Calculated properties

gaseous IrCp(PH3), name: (cyclopentadienyl)(phosphine)iridium by binary-encounter-Bethe (BEB) theory on Hartree-Fock orbitals with an ωB97M-V threshold (remark: not checked against measurements; Hartree-Fock's electronic state may differ from DFT's) => electron-impact TICS at 50 eV 21.4 Å², electron-impact TICS at 70 eV 22.2 Å², electron-impact TICS at 100 eV 21.4 Å², electron-impact TICS at 200 eV 16.7 Å², electron-impact TICS at 500 eV 9.75 Å², electron-impact TICS at 1000 eV 5.89 Å²
Lu-doped m-Hf₀.₅Zr₀.₅O₂ (P21/c), 6.25 cat% Lu, with 1.56% compensating O vacancies, fully relaxed, single Hf₁₅Zr₁₅Lu₂O₆₃ SQS by HSE06 on r²SCAN+rVV10 geometries (remark: not checked against measurements) => highest occupied electronic level measured from that of the polar Pca2_1 structure, with energies lined up at the anions 0.03 eV, anion-aligned conduction band edge, with the polar Pca21 phase's conduction band edge as zero 0.06 eV
α-cristobalite SiO2(101) with 4.9 single silanols per nm², C atom (in C2F3O2; bonded to 3 F and C) of the adsorbed product of the step OH* + CF3COOH → O2CCF3* + H2O, coverage 0.61 per nm² by r²SCAN ΔSCF on r²SCAN+rVV10 geometries (remark: not checked against measurements; the product may have lower forms) => C 1s binding energy shift relative to C bonded to 3 F and C in gas-phase CF₃COOH -0.65 eV, C 1s BE shift due to initial-state effects (ref. C bound to 3 F and C in CF₃COOH vapour) 0.11 eV, ΔBE_final-state(C 1s) vs. C bonded to 3 F and C in CF₃COOH(g) -0.76 eV
m-ZrO₂, S at the O position (SO), charge state 0, at the O site coordinated by 3 Zr at 2.05–2.16 Å by DFT (r2SCAN) (remark: such values missed their lab check, which had only other elements) => mean initial-state Zr 3d binding energy shift of 2 atoms at 2.4 Å from the defect centre, relative to the pristine crystal -0.16 eV, initial-state Zr 3d core-level binding energy shift relative to the pristine crystal for an atom 2.6 Å from the defect center 0.06 eV, initial-state Zr 3d core-level binding energy shift relative to the pristine crystal for an atom 3.0 Å from the defect center 0.06 eV, initial-state Zr 3d core-level binding energy shift relative to the pristine crystal for an atom 3.2 Å from the defect center 0.08 eV, initial-state Zr 3d core-level binding energy shift relative to the pristine crystal for an atom 3.4 Å from the defect center 0.14 eV
the reaction ScCl2* + H* → ScCl* + HCl* on Al/Sc-terminated Al3Sc(111) by rev-vdW-DF2 (remark: this method puts whole depositions too far uphill) => reaction energy for separately adsorbed reactants and products 2.67 eV
gaseous LaCl2(OMe), name: dichloro(methoxo)lanthanum by CCSD(T)//ωB97X-D3(BJ) (remark: not checked against measurements) => vertical ionization potential 10.39 eV, adiabatic ionisation energy 9.55 eV, EA_v 0.98 eV, adiabatic electron affinity EA_ad 1.07 eV, E(neutral) − E(anion) at the anion's equilibrium geometry 1.20 eV
bare Co(0001) surface, reaction [C2H3O2]* + HfCl4 → Cl* + [C2H3O2]HfCl3* at a full inhibitor layer of acetic acid (bound by AcOH → C2H3O2* + ½ H2; 6.8 per nm²), 1.47 nm² surface unit cell by optB88-vdW//r²SCAN+rVV10 (remark: not checked against measurements; the top may be a constrained point on the way into the layer) => ΔE_TS (vs. separated reactants) -0.71 eV
the aqueous cleavage of the Si-C bond of Si(CH3)3-CH3 (a cluster model of a low-k organosilicate) by HF2⁻, 3 further explicit waters, etchant at 1 mol/L, direct path with no adduct by ωB97M-V/SMD//B3LYP-D4 (remark: this method missed its lab check; the change with temperature is unreliable; B3LYP-D4 and ωB97M-V disagree, so the saddle may be misplaced) => Gibbs free energy barrier at 80 °C (largest rise from the reactants or any preceding minimum) 180.5 kJ/mol, log10 of the reaction rate per bond in 1/s from the Eyring equation at 80 °C with 1 M etchant -13.8
monoclinic HfZrO₄ (space group #7), C at the O position (CO), polar orthorhombic phase, Hf and Zr in alternate (001) planes, charge +2, at a 4-fold site of O, C1 symmetry, local vibrational mode: the 2nd highest of 2, an asymmetric O-C-Zr stretch by DFT (r2SCAN) (remark: its lab check passed, but had no case like this) => harmonic vibrational frequency 845 cm^-1, harmonic vibrational wavenumber after ¹²C → ¹³C isotopic substitution of the defect's C 820 cm^-1, harmonic vibrational frequency with ¹⁸O substituted for ¹⁶O at an O site 1.50 Å from the defect C atom 838 cm^-1
Sn–O bond-breaking reaction of Sn(OH)₃-OSn(OH)₃ (SnO₂ cluster model) in water with NH₂OH as the O-nucleophile, with 3 extra explicit water molecules and 1 M etchant, route where the new group first attaches to the metal by r²SCAN-D4/SMD//B3LYP-D4 (remark: this method missed its lab check; includes the metal's uptake of water; the metal may hold too few waters; forms with a further bridge, which can be much lower, were left out) => Gibbs free energy at 25 °C of the 3rd intermediate (bond uncleaved, newly coordinated non-aqua ligand on the metal) minus that of the isolated reactants -65.0 kJ/mol, Gibbs free energy change from the separated reactants to the product complex at 25 °C -65.1 kJ/mol
GaAs, Ni at the Ga position (NiGa) by r²SCAN with HSE06 band edges (remark: a charge may not be stable; this method missed its lab check) => lower end of the stable charge-state range -2 e
the reaction MoBr2* + H* → MoBr* + HBr* on Mo(110) by rev-vdW-DF2 (remark: this method puts whole depositions too far uphill) => reaction energy for separately adsorbed reactants and products 2.47 eV
V_O near the a-HfO₂/a-SiO₂ interface, 1.5 Å into the amorphous SiO2 from interface 1, total charge +2, reaction: H in the O vacancy + H on a nearby anion → the vacancy + H2 by DFT (r2SCAN) (remark: one path at one site in one model; the reactants have a lower arrangement; not checked against measurements) => energy of reaction (final minus initial state) -0.24 eV
gaseous Ni(iPrCp)2 by ωB97M-V//PBE0-D3(BJ) => ground-state spin multiplicity (2S+1) 3
1T-TiTe₂, DFT-r2SCAN optimised crystal structure by HSE06 + Boltzmann transport with a constant relaxation time (remark: the same calculation in r2SCAN missed its lab check on Hall coefficients for a constant mean free path; without dispersion, so weakly bound layers or chains may lie too far apart; the lattice has imaginary phonons at 295 K in one or more functionals; the mean Hall coefficient's sign depends on the scattering that is assumed; so anisotropic that a polycrystal's value can lie far from the mean) => low-field Hall coefficient R_0 for H ∥ a at T = 295 K -29.2 ×10⁻¹⁰ m³/C, low-field ordinary Hall coefficient R_H at 295 K for B ∥ c 41.0 ×10⁻¹⁰ m³/C, ordinary Hall coefficient R_0 in the weak-field limit at 295 K, averaged over directions (negative for electron-like carriers) -5.82 ×10⁻¹⁰ m³/C
Lu-substituted wurtzite AlN (16.7% cation-site substitution), film orientation (0001), +3% biaxial strain, Al₄₀Lu₈N₄₈ simulation cell, one quasi-random structure by DFT-PBEsol (remark: the same calculation in r2SCAN+rVV10 missed its lab check) => high-frequency dielectric constant perpendicular to the c axis 5.10, high-frequency dielectric constant parallel to the c axis 5.35